pristine TiN(100), reaction MoCl5 → MoCl4* + Cl* at a full inhibitor layer of isopropanol (bound by iPrOH → C3H7O* + ½ H2; 5.0 per nm²), slab cell with a surface area of 1.78 nm² by optB88-vdW//r2SCAN+rVV10 (remark: not checked against measurements; a product has no bond to the surface, and might desorb) => reaction energy (from the separated reactants to the adsorbed products) -2.03 eV
Cu2O(100) with 5.6 bridging OH per nm² (a model of copper's native oxide), carrying the product of O-H* + RuCpEt(CO)2 → O-RuEt(CO)2* + CpH, reaction RuEt(CO)2* + H2 → RuH(CO)2* + C2H6, 1.43 nm² cell by rev-vdW-DF2//r2SCAN+rVV10 (remark: not checked against measurements; the precursor's own reaction is doubtful) => reaction energy (from the separated reactants to the separated products) 0.57 eV, reaction energy (from the separated reactants to the separated products, with the surface annealed) -0.45 eV
amorphous HfO2 with 6.7 OH per 100 Å² of surface, reaction Si3H8 → SiH2(SiH3)* + SiH3*, slab cell with a surface area of 1.19 nm² by rev-vdW-DF2//r2SCAN+rVV10 (remark: not checked against measurements; one patch of a glass that a learned potential made; other bonds change too) => reaction energy (from the separated reactants to the adsorbed products) -0.34 eV
amorphous MoO3 with 4.1 OH per nm² (a model of molybdenum's native oxide), reaction O-H* + Ru(cymene)(chd) → O-Ru(cymene)(chd·H)* (Ru(cymene)(chd) = (1,3-cyclohexadiene)(p-cymene)ruthenium), 1.46 nm² cell by rev-vdW-DF2//r2SCAN+rVV10 (remark: not checked against measurements; one patch of a glass that a learned potential made) => reaction energy (from the separated reactants to the adsorbed products, with the surface annealed) -1.05 eV
clean Co(0001), reaction CoCp(CO)2 → Co(C5H5)(CO)* + CO* (CoCp(CO)2 = dicarbonyl(cyclopentadienyl)cobalt) at a full inhibitor layer of (dimethylamino)trimethylsilane (bound by SiMe3(NMe2) → SiC5H14N* + ½ H2; 2.0 per nm²), slab cell with a surface area of 1.47 nm² by r2SCAN+rVV10 (remark: not checked against measurements) => reaction energy (from the separated reactants to the adsorbed products) -1.89 eV
β-Si3N4(0001) with 6.0 OH and 6.0 NH per nm², reaction O-H* + Si(nPr)(OMe)3 → O-Si(nPr)(OMe)2* + MeOH (Si(nPr)(OMe)3 = trimethoxy(propyl)silane), 1.50 nm² cell by r2SCAN+rVV10 (remark: not checked against measurements; the slab has a lower form) => reaction energy (from the separated reactants to the adsorbed products) -0.82 eV, reaction energy (from the separated reactants to the separated products) -0.72 eV, desorption energy of the gaseous product 0.11 eV
4H-SiC(0001) with 1 ML of H (one atop each surface Si), reaction Si-H* + Hf(NEtMe)4 → Si-Hf(NEtMe)3* + HNEtMe (Hf(NEtMe)4 = tetrakis(ethylmethylamido)hafnium), slab cell with a surface area of 1.56 nm² by rev-vdW-DF2//r2SCAN+rVV10 (remark: not checked against measurements; on the hexagonally stacked one of this polytype's two terraces) => reaction energy (from the separated reactants to the adsorbed products) 0.20 eV, reaction energy (from the separated reactants to the separated products) 0.64 eV, reaction energy (from the separated reactants to the separated products, with the surface annealed) 0.30 eV, desorption energy of the gaseous product 0.44 eV
bare W(110), reaction [C4H9S]* + MoO2Cl2 → Cl* + [C4H9S]MoO2Cl at a full inhibitor layer of butanethiol (bound by BuSH → C4H9S* + ½ H2; 6.1 per nm²), less one molecule per cell,, 1.48 nm² cell by optB88-vdW//r2SCAN+rVV10 (remark: not checked against measurements; the reference layer relaxed to a lower form) => reaction energy (from the separated reactants to the separated products) 0.93 eV